Computed values

When an O atom (bonded to 2 In, 1 Ga and 1 Zn at 1.82 to 2.25 Å) in a-In–Ga–Zn–O with cation ratio In:Ga:Zn = 5:1:6 (defect-free, quenched sample 6) is calculated with HSE06 on r²SCAN geometries (remark: such values missed their lab check; a learned potential made the glass), the quadrupole coupling C_Q of ¹⁷O is 3.60 MHz.
When interstitial Ru in anatase TiO2 (I41/amd) (in the lowest form on its migration path) is calculated with PBEsol (remark: a rival form or path lies close; the supercell may bias an open shell's anisotropy; not checked against measurements), the lowest principal value of the elastic dipole (positive if it expands the crystal) (charge +4, Fermi level at the valence band top) is 15.3 eV, the middle principal value of the elastic dipole (positive if it expands the crystal) (charge +4, Fermi level at the valence band top) is 22.8 eV and the highest principal value of the elastic dipole (positive if it expands the crystal) (charge +4, Fermi level at the valence band top) is 27.7 eV.
We ran B3LYP-D4/C-PCM on the first saddle point on the reaction path for Mo–O bond rupture by HF in water-solvated MoO2(OH)-OMoO2OH (cluster model for MoO3) (2 further explicit waters, etchant at 1 mol/L, a path on which the metal first binds the new group; at this point: Mo-F forms and H transfer) and found that its Mo-O distance (bond to the leaving group) is 1.870 Å, its magnitude of the imaginary frequency is 56 cm-1, its Mo-F distance (forming bond) is 2.760 Å and its angle between the forming bond and the bond to the leaving group is 77 degrees.
When a shorted capacitor of tetragonal (P4mm) PbTiO3 (001) between Ag(001) electrodes (16 cation planes thick, ending in TiO2 below and PbO above, fcc Ag strained to fit the film, abrupt single-domain model, polarized toward the top interface) is calculated with r²SCAN+rVV10 (remark: the same calculation in HSE06 missed its lab check; the electrode is strained by up to 5.0%; sensitive to the k-mesh; a band edge is near the Fermi level in r2SCAN+rVV10, so carriers may spill into the film), the electron barrier (interface that the polarization points away from) is 1.10 eV, the electron barrier (interface that the polarization points toward) is 0.18 eV, the hole barrier (interface that the polarization points away from) is 0.90 eV and the hole barrier (interface that the polarization points toward) is 1.82 eV.
When an In atom (bonded to 5 O; to 6 O without the defect; 2.68 Å from the defect) at an O vacancy (charge +2; the missing O was bonded to 4 In; nearest metals In at 2.1 Å, In at 2.2 Å, In at 2.4 Å, In at 2.7 Å and In at 3.2 Å) in a-In-Ga-O (cation ratio In:Ga = 2:1) is calculated with r2SCAN (remark: not checked against measurements; a learned potential made the glass; without the cell's charged background, about 0.2 eV higher per unit of positive charge; with the core hole its sign may differ), the initial-state In 1s binding-energy shift (relative to its element's mean in the defect-free film) is -0.30 eV and the initial-state In 1s binding-energy shift (relative to the same atom without the defect) is -0.18 eV.
When the reaction CoCp(CO)2* → CoCp(CO)* + CO* on Si-terminated CoSi2(111) precovered with 6.1 I per nm² (1.49 nm² cell) is calculated with r²SCAN+rVV10//rev-vdW-DF2 (remark: the same calculation in rev-vdW-DF2 missed its lab check on clean surfaces' barriers; the layer rearranges into a higher form than its reference, and a lower one may exist; the search may have missed a lower arrangement of the layer), the activation barrier from the adsorbed reactant is 0.70 eV and the energy of the transition state relative to the gas-phase reactant is 0.11 eV.
When an H atom (of a hydroxyl; nearest O at 1.007 and 1.55 Å; its O has Ga at 1.86 Å (which has 4 O), Ga at 2.04 Å (5 O)) at interstitial H (charge +1; as a hydroxyl; nearest metals Ga at 2.3 Å, Ga at 2.5 Å, Zn at 2.6 Å, Ga at 2.6 Å and Zn at 3.1 Å) in a-Ga-Zn-O (cation ratio Ga:Zn = 5:1) is calculated with LAK on r²SCAN geometries (remark: such values missed their lab check, which had only other elements; a learned potential made the glass), the quadrupole coupling C_Q of ²H is 0.167 MHz and the field-gradient asymmetry η is 0.11.
We ran RPBE on rescaled rev-vdW-DF2 geometries on P diffusion into the Pd(111) surface (1.7 P atoms/nm², from its most stable site up to 2.15 Å deep to that 2.15 to 4.3 Å deep) (remark: not checked against measurements) and found that its overall barrier (without zero-point energy) is 2.87 eV.